Simulation summary

DD-PBE0 on HSE06 geometries predicts that a Cr dopant on a Ti site (Cr_Ti) in rutile (titania) (charge 0, spin 1, about C2 symmetry) has a net spin on all the Cr atoms of 1.97 electrons, a net spin on all the O atoms of -0.06 electrons and a net spin on all the Ti atoms of 0.09 electrons.